Formula  Case  Method  Remark  Al–N distance in the transition state, breaking bond [Å]  Magnitude of the TS imaginary frequency with the slab atoms held fixed [1/cm]  net charge on the adsorbate at the saddle point (Bader partitioning) [e]  Change in forward activation energy on including zero-point energy [eV]
the reaction Al(N(CH3)2)3* → Al(N(CH3)2)2* + N(CH3)2* on Al-terminated RuAl(100) precovered with 11.2 F per nm²  1.61 nm² cell  rev-vdW-DF2  the barrier may be too high, as the path starts above the reactants' lowest state; the layer rearranges into a higher form than its reference, and a lower one may exist; the search may have missed a lower arrangement of the layer  2.84  113  0.79  -0.16